First-principles data

We ran r2SCAN meta-GGA on Mo2CoP [Amm2] (on the lattice of Ta2CoP) and found that its density of states within about 0.2 eV of the Fermi level is 0.347 states/eV per atom, its mean Fermi velocity is 2.405 10⁵ m/s, its Drude plasma energy (mean over directions) is 1.960 eV and its resistivity times mean free path, ρλ (mean over directions) is 42.74 10⁻¹⁶ Ω m².

We ran r2SCAN0 on Zn4S2SeTe [R3m] and found that its calculated band gap is 2.3 eV.

We ran SCAN on Cs2SnCl5Br [I4mm] and found that its calculated smallest direct gap is 2.684 eV.

We ran PET-OMat-S (machine-learned potential) on In4PdZn [P4/mmm, No. 123] and found that its bulk modulus is 46 GPa.

When S2V [R-3m, No. 166] (-0.8% biaxial strain in the (0001) plane) is calculated with DFT-LDA, the volume is 16 Å³ per atom.

We ran DFT (PBEsol) on Pb3Pt4SiTi4 [Amm2, No. 38] and found that its transverse speed of sound in a polycrystal is 2.136 km/s and its elastic Debye temperature is 265.5 K.

We ran DFT (PBEsol) on AgP2Zr6 [P-62m, No. 189] and found that its volume is 19 Å³ per atom.

We ran PET-OMAD-S (machine-learned potential) on AlLiTe2 [I-42d, No. 122] and found that its volume is 29 Å³ per atom.

We ran DFT-LDA on Ir7Ru [Fm-3m, No. 225] and found that its formation energy is 0.0 eV per atom.

When Al4As4InN [R3m, No. 160] is calculated with B1WC, the calculated smallest direct gap is 0.563 eV.

When ordered Sc0.75Al0.25N [C2/m, No. 12] is calculated with r2SCAN meta-GGA, the lattice constant a is 10.31 Å, the lattice constant b is 3.113 Å, the lattice constant c is 5.415 Å, the density is 4.223 g/cm³, the mean distance to the nearest neighbour is 2.166 Å and the β of the conventional cell is 99.63 °.

We ran DFT-LDA on ordered PbGe0.25Sn0.75 [Amm2, No. 38] and found that its lowest optical phonon at the zone centre (negative if imaginary) is 23.33 cm⁻¹.